gaseous MnCl(CO)5, name: pentacarbonylchloromanganese; ωB97M-V//ωB97X-D3(BJ) (remark: not checked against measurements; the double hybrid and the other functionals disagree; a ground state's spin is unsure); IE_ad: 8.24 eV
gaseous InCl(OtBu), name: (tert-butoxo)chloroindium; r2SCAN-D4//ωB97X-D3(BJ) (remark: not checked against measurements; the ion is at best metastable); IE_ad: 7.45 eV
gaseous RhFCl2, name: dichlorofluororhodium; PBE0-D3(BJ)//ωB97X-D3(BJ) (remark: not checked against measurements; a ground state's spin is unsure); IE_ad: 10.37 eV; adiabatic electron affinity (AEA): 3.72 eV; negative-ion vertical detachment energy: 4.54 eV
gaseous PCl(OtBu), name: (tert-butoxo)chlorophosphorus; ωB97M-V//ωB97X-D3(BJ) (remark: not checked against measurements); IE_ad: 6.98 eV